Simulation summary

Ba3(UO2)2(As2O7)(AsO4)2 [C2/c, No. 15] by r2SCAN -> barium 5p occupation number per atom 6.0, occupied Ba 5p band center relative to the valence band maximum -10.09 eV, uranium 6d occupation number per atom 1.7, occupied U 6d band center relative to the valence band maximum -3.12 eV, uranium 5f occupation number per atom 2.6, occupied U 5f band center relative to the valence band maximum -1.50 eV
MgAu2F12 (magnesium gold fluoride) [C2/c, No. 15] by r2SCAN -> cell volume per atom 13.0 Å3/atom
Bi2MgTiO6 (bismuth magnesium titanium oxide) [P1, No. 1] by r2SCAN -> 24 component of the elastic stiffness tensor in Voigt notation -2.6 GPa, 25 component of the elastic stiffness tensor in Voigt notation 16.4 GPa, 26 component of the elastic stiffness tensor in Voigt notation -8.2 GPa, 34 component of the elastic stiffness tensor in Voigt notation 6.5 GPa, 35 component of the elastic stiffness tensor in Voigt notation 17.2 GPa, 36 component of the elastic stiffness tensor in Voigt notation -4.0 GPa
YRhO3 [Cmcm] by r2SCAN -> B0 216 GPa
intermetallic Ti5Fe4Al [P4/mmm, No. 123] by r2SCAN -> cell volume per atom 14.0 Å3/atom
VCr2Ge (vanadium chromium germanide) [Ama2, No. 40] by r2SCAN -> shear elastic modulus 122 GPa, Young's modulus 273 GPa, transverse contraction ratio 0.12, ρ 7.49 g/cm3, bulk modulus 119 GPa, A^U 0.04
HoBiI6 [C2] by r2SCAN+rVV10 shifted to the HSE06 gap -> refractive index in the long-wavelength limit 2.32, high-frequency dielectric constant 5.39, real part of the complex refractive index at 589 nm 2.49, zero-frequency electronic birefringence Δn(0) 0.052, birefringence value (Δn) at λ = 589 nm 0.071, νd 10
Li2Tl2NiF6 (lithium thallium nickel fluoride) [R-3m, No. 166] by r2SCAN+U -> AFM ordering temperature (TN) 0.67 K, magnetic ordering temperature in the mean-field approximation 1.1 K, Weiss temperature θW -2.1 K, energy width of the spin-wave spectrum 0.42 meV, spin-wave velocity along the fastest direction 0.34 km s⁻¹, lowest magnon propagation speed 0.07 km s⁻¹
Sb(TeO3)Cl [Pnma, No. 62] by r2SCAN+rVV10 -> bandgap pressure coefficient αP 20.1 meV/GPa, computed bandgap volume deformation potential αV -0.69 eV, computed hydrostatic deformation potential of the lowest direct gap (dE/d ln V) 0.54 eV, bulk modulus 34.3 GPa
LiBeAsO4 [I-4, No. 82] by r2SCAN -> arsenic 4s occupation number per atom 0.6, occupied As 4s band center relative to the valence band maximum -8.14 eV, arsenic 4p occupation number per atom 1.2, occupied As 4p band center relative to the valence band maximum -4.44 eV, oxygen 2p occupation number per atom 5.0, occupied O 2p band center relative to the valence band maximum -2.03 eV
RbPuSe4 (rubidium plutonium selenide) [P4/nbm, No. 125] by r2SCAN+rVV10 -> electron band mass 6.10 m0
CuSeO4·5H2O [P-1] by r2SCAN+rVV10 -> energy separation to the next valence band of the same spin 0.24 eV, depth of the opposite-spin valence-band top below the VBM 0.62 eV
EuFe4P12 [Im-3] by r2SCAN -> europium 5d occupation number per atom 2.2, europium 4f occupation number per atom 6.7, mean energy of the filled europium 4f states measured from the Fermi level -0.79 eV, iron 3d occupation number per atom 7.0, mean energy of the filled iron 3d states measured from the Fermi level -1.62 eV, phosphorus 3p occupation number per atom 3.4
intermetallic YCuAg [C2/m, No. 12] by r2SCAN -> 46 component of the elastic stiffness tensor in Voigt notation 1.8 GPa
C10H26IKN2O6 [P-1] by r2SCAN with spin–orbit coupling -> spin-splitting energy ΔE (VB) 0.00 meV, valence-band linear Rashba/Dresselhaus spin-splitting coefficient 0.00 eV Å, magnitude of the conduction-band spin splitting 0.00 meV, SOC-induced spin-splitting parameter α (conduction band) 0.00 eV Å
Sr2Pt6GeSi [C2/m] by r2SCAN -> interband contribution to ε2 at 3 eV 14, interband contribution to ε2 at 5 eV 4.6